compound & case & functional & remark & result \\
\hline
perovskite CaTiO3 with 1 Mg for Ti and 1 O vacancy in 8 formula units & lowest arrangement found, stress-free, space group P1, pseudocubic axes a ≤ b ≤ c & r2SCAN+rVV10 & not checked against measurements; includes local shifts around the defects & mean polar off-centring of titanium along the a axis 0.006 Å; average polar displacement of Ti along b 0.047 Å; c component of the average Ti polar displacement 0.013 Å \\
Pca2₁ ZrO₂ with 6.25% Gd on cation sites, compensated by vacancies on 1.56% of O sites & (001) thin film under +3% epitaxial strain, equal biaxial, one Zr₃₀Gd₂O₆₃ SQS supercell, single-domain, Cartesian 1 along the longest lattice vector of the polar cell, 3 along +P with fluorite as the zero of polarization & r2SCAN+rVV10 & not checked against measurements & piezoelectric modulus d33,f of a laterally clamped film along the surface normal -6.81 pm/V \\
one N atom replacing one O atom in amorphous In-Ga-Zn oxide (In:Ga:Zn atomic ratio 1:3:2) & host O site (original neighbors: Ga 1.84 Å, Zn 1.88 Å, In 2.22 Å), Fermi level: CBM, references: 1/2 N₂, 1/2 O₂ & hybrid DFT (HSE06) & a learned potential made the glass; not checked against measurements, and a related check on crystals missed; a single hole may be bound too weakly; one site in one model & E_form, charge state 0 4.49 eV \\
gaseous Ga(O2CH)3⁺ & doublet, rearranged, cation of: tris(formato)gallium & ωB97X-D3(BJ) & - & Hirshfeld charge on Ga 0.72 e; Hirshfeld spin population ρ_spin(Ga) 0.00 \\